First-principles data

| formula | space group | functional | remark | product of resistivity and electron mean free path along the c direction [10⁻¹⁶ Ω m²] |
|---|---|---|---|---|
| AgAuLaMg | R3m | DFT-r2SCAN | doubtful | 19.60 |